Calculated properties

| compound | space group | system | functional | calculated widest gap near the Fermi level [eV] | net spin moment of the cell [μB] | largest spin moment on one atom [μB] |
|---|---|---|---|---|---|---|
| cesium hexachloroniobate(V) | R-3m | Zr incorporated on the Nb sublattice (ZrNb), site fraction 1/4 | r2SCAN0 | 3.051 | 1 | 0.122 |